Simulation summary

Q: What does DFT (PBE) give for the (10-10) surface of BaCP2 (R-3m) (6.0 Å film) (remark: doubtful: it includes the strain energy of another functional's geometry)?
A: The surface energy is 0.2 J/m2.